Computed values

Calculations on a surface Ti atom (bonded to 5 N, and to C of the adsorbate; 0.1 Å below the adsorbate-free surface's top heavy atom) beside intact adsorbed AlMe2Cl on clean TiN(100) (adsorbed at an areal density of 0.86/nm²) with r2SCAN ΔSCF on r2SCAN+rVV10 geometries (remark: its lab check passed, but had no case like this; its calibration, in a metal, may not carry over) yield a core-level Ti 2p3/2 binding energy (from the Fermi level, calibrated to one measured line) of 454.78 eV.
With r2SCAN ΔSCF on r2SCAN+rVV10 geometries, we obtain for a surface Ti atom (bonded to 8 Si, and to F of the adsorbate; 0.2 Å above the adsorbate-free surface's top heavy atom) beside reacted octafluorocyclobutane (split into F (on Ti), C4F5 (on Ti) and 2 × F (on Si and Ti)) on bare C54-TiSi2(001) (coverage 0.64 per nm²) (remark: its lab check passed, but had no case like this; the thin slab distorts; the surface is metastable, as it has a lower form; its calibration, in a metal, may not carry over; other products may be lower) a core-level Ti 2p3/2 binding energy (from the Fermi level, calibrated to one measured line) of 454.44 eV.
With r2SCAN ΔSCF on r2SCAN+rVV10 geometries, we obtain for a surface Ti atom (bonded to 5 O, and to S of the adsorbate; 1.6 Å below the adsorbate-free surface's top heavy atom) beside intact adsorbed EtSH on anatase TiO2(001) hydroxylated to 4.7 terminal OH groups/nm² (adsorbed at an areal density of 0.78/nm²) (remark: its lab check passed, but had no case like this; the real surface's full reconstruction is left out; its calibration, in a metal, may not carry over; less sure for a transition metal in a compound) a core-level Ti 2p3/2 binding energy (from the vacuum level of the adsorbate-free surface, calibrated to one measured line) of 463.29 eV.
With LAK ΔSCF on r2SCAN geometries, we obtain for a Ti atom (bonded to 5 N at 2.00 to 2.19 Å and 1 F at 2.21 Å; bonded to the added F; in the electrode's outer plane) at F on O's site (2.0 Å into the monoclinic HfO2(010) from the electrode's outer plane) in a stack of monoclinic HfO2(010) slab contacted on both sides by TiN(001), with a surplus of 3.7 O atoms nm⁻² (remark: atoms' shifts narrowly missed their lab check; one small model of the interface) a core-level Ti 2p3/2 binding energy (from the Fermi level, calibrated to one measured line) of 455.19 eV and a core-level Ti 2p binding-energy shift (relative to the mean line inside the electrode without the defect) of 0.36 eV.